the asymmetric 61.9° grain boundary (1 -5 5)/(-7 -1 1) (Σ17) in CsCl-type RuAl was studied in PBEsol + Landauer transport (remark: the same calculation in r2SCAN missed its lab check on pure metals' clean boundaries; a lower structure may exist; may not be converged), where its specific resistance equals 2.04 fΩ m², its average reflection probability R for electrons incident from the (1 -5 5) grain equals 73.8 %, its average reflection probability R for electrons incident from the (-7 -1 1) grain equals 72.2 % and its Landauer–Büttiker conductance per unit area equals 0.3584 ×10¹⁵ S/m².

Within r2SCAN+rVV10, one Al atom on free-standing monolayer 1H-MoTe2 with two Te vacancies, one in each face and as close as they can be (at the transition state for passing through) is found to have a vertical distance from the sheet midplane of 0.56 Å, a net Bader charge of Al of 1.22 e, a Hirshfeld spin population of Al, N↑ − N↓ of 0.02 Bohr magnetons, a total magnetic moment of 1 Bohr magnetons, a d_min(Al–Mo) of 2.45 Å and a distortion energy of the sheet of 2.59 eV.

Within r2SCAN+rVV10, the rutile modification of TiO2 ((101) epilayer with -3% biaxial strain, sp. gr. P21/c) (remark: not checked against measurements) is found to have a proportion of the valence band edge derived from oxygen states of 0.99 and a Ti contribution to the conduction band minimum of 0.96.

Within rev-vdW-DF2//r2SCAN+rVV10, the removal of one surface atom as Ni(g) on pristine NiAl(110) surface (in-plane supercell area: 0.92 nm2) (remark: not checked against measurements; an upper bound) is found to have a minimum removal energy over the sites sampled, any ligands coming from the surface of 5.91 eV.

Ti/1H-WS2 monolayer with one upper-face S monovacancy (one Ti atom, no substrate) was studied in r2SCAN+rVV10 (remark: not checked against measurements), where its through-layer migration barrier for an atom landing on the upper face, relative to its landing site equals 4.94 eV and its energy barrier for penetration through the sheet from below, measured from the landing site equals 2.59 eV.

the reaction of the OH⁻ anion with Hf(OH)3–OHf(OH)3 (model compound for HfO2) that cleaves the Hf–O linkage in water (no further explicit waters, etchant at 1 mol/L, hydrolysis) was studied in ωB97M-V/C-PCM//B3LYP-D4 (remark: this method missed its lab check; includes the metal's uptake of water; the metal may hold too few waters; with so few waters the separated reactants lie too high, so the etchant seems too reactive; forms with a further bridge, which can be much lower, were left out), where its ΔGRC relative to isolated reactants (T = 25 °C) equals -151.9 kJ mol⁻¹, its ΔG‡ (Hf–O cleavage, 25 °C, vs. separated reactants) equals -39.6 kJ mol⁻¹ and its relative Gibbs energy of the post-reaction complex (25 °C, separated reactants as zero) equals -30.2 kJ mol⁻¹.

an isolated pair of neutral Ag and Bi atoms (lowest electronic state found, positive if the Bi end is positive) was studied in scalar-relativistic r2SCAN, where its dipole moment at a separation of 1.5 Å equals 0.13 D, its dipole moment at a separation of 1.6 Å equals -0.26 D, its dipole moment at a separation of 1.8 Å equals -0.86 D, its dipole moment at a separation of 2 Å equals -1.23 D, its dipole moment at a separation of 2.2 Å equals -1.42 D and its dipole moment at a separation of 2.4 Å equals -1.49 D.

Within HSE06, V_O near the a-HfO2/a-SiO2 interface (at a depth of 5.5 Å in amorphous HfO2 from interface 1, 3-fold coordinated by Hf) (remark: one site in one model; this method missed its lab check) is found to have a charge transition level above the a-HfO2 VBM for +1 → 0, at the fixed geometry of the initial charge state of 5.32 eV, an energy gained by relaxing the defect in charge state 0 from the geometry of charge state +1 of 0.97 eV, a charge transition level above the a-HfO2 VBM for 0 → +1, at the fixed geometry of the initial charge state of 3.21 eV, an energy gained by relaxing the defect in charge state +1 from the geometry of charge state 0 of 1.14 eV and a ΔQ = (Σ mi ΔR_i²)^½ between charge states +1 and 0 of 5.6 amu^½ Å.